The reaction [C8H17S]* + MoCl5 → Cl* + [C8H17S]MoCl4 at a full inhibitor layer of 1-octanethiol (bound by OctSH → C8H17S* + ½ H2; 6.1 per nm²) on bare tungsten(110) (1.48 nm² cell) was studied in r²SCAN+rVV10, where its d(Mo–S) of the reacting pair at the TS equals 2.40 angstrom, its d(Mo–Cl) of the reacting pair at the TS equals 2.77 angstrom, its d(Cl–W) of the reacting pair at the TS equals 2.41 angstrom and its d(S–W) of the reacting pair at the TS equals 3.11 angstrom. The reaction O-[C3H9Si]* + Mo(MeCp)(CO)2(NO) → O-Mo(CO)2(NO)* + [C3H9Si]MeCp (Mo(MeCp)(CO)2(NO) = dicarbonyl(methylcyclopentadienyl)(nitrosyl)molybdenum) at a full inhibitor layer of (dimethylamino)trimethylsilane (bound by SiMe3(NMe2) + H* → SiC3H9* + C2H7N; 2.8 per nm²) on a-SiO2 (4.1 OH/nm²) (1.45 nm² cell) was studied in ωB97M-V//r²SCAN+rVV10 (remark: not checked against measurements; from a constrained structure, not a true saddle; one patch of a glass that a learned potential made; the slab has a lower form), where its E_TS relative to the separated reactants equals 3.53 eV and its ΔE‡ (from the adsorbed state) equals 4.21 eV. Within transition-state theory on rev-vdW-DF2//r²SCAN+rVV10, the reaction O-H* + Ru(C6H6)(chd) → O-Ru(chd)(C6H6·H)* (Ru(C6H6)(chd) = (benzene)(1,3-cyclohexadiene)ruthenium) on TiN(111) + 1 ML O (next-layer N sites) + 1/3 ML H (on O) (0.93 nm² cell, gas at 10 Pa) (remark: this method missed its lab check on sticking probabilities; the product can fall back, so it assumes a further step that takes 1 s; with estimated vibrations) is found to have a log10(r_net / s⁻¹) per site at 150 °C, competing reactions neglected of -26.2, a log10(r_net / s⁻¹) per site at 250 °C, competing reactions neglected of -24.0, a log10(r_net / s⁻¹) per site at 350 °C, competing reactions neglected of -22.4 and a log10(r_net / s⁻¹) per site at 450 °C, competing reactions neglected of -21.3. Methoxo(methyl)bis(methylcyclopentadienyl)hafnium adsorbed on (2×2) oxygen-covered Ru(0001) surface (¼ ML in threefold hcp sites) (1.01 nm² cell) was studied in optB88-vdW//r²SCAN+rVV10 (remark: not checked against measurements; crowded by its periodic images), where its molecular E_ads, negative for exothermic adsorption equals -1.52 eV. The reaction O-H* + Hf(NO3)4 → O-Hf(NO3)3* + HNO3 at a full inhibitor layer of butanethiol (bound by BuSH + OH* → C4H9S* + H2O; 3.3 per nm²), less one molecule per cell, on a-HfO2 (6.7 OH/nm²) (1.19 nm² cell, gas at 10 Pa) was studied in transition-state theory on optB88-vdW//r²SCAN+rVV10 (remark: not checked against measurements; a higher saddle may lie on the way; an unconfirmed saddle; one patch of a glass that a learned potential made; with estimated vibrations), where its log10(r_net / s⁻¹) per site at 150 °C, competing reactions neglected equals 4.1, its log10(r_net / s⁻¹) per site at 250 °C, competing reactions neglected equals 4.0 and its log10(r_net / s⁻¹) per site at 350 °C, competing reactions neglected equals 4.0. The reaction Mo(PhEt)2 → Mo(PhEt)* + PhEt* (Mo(PhEt)2 = bis(ethylbenzene)molybdenum) on bare Cu(111) (1.48 nm² cell, gas at 10 Pa) was studied in transition-state theory on r²SCAN+rVV10 (remark: this method missed its lab check on sticking probabilities; crowded by its periodic images; the adsorbed molecule is an ion; the path was followed in a higher electronic state; the saddle covers only part of the step), where its activation energy of the reaction from the adsorbed state, from the local Arrhenius slope at 250 °C equals 1.37 eV, its log10 of the attempt frequency for reaction from the adsorbed state in s⁻¹ at 250 °C equals 12.8 and its log10 of the first-order rate constant for reaction of the adsorbed species, in s⁻¹, at 250 °C equals -0.5.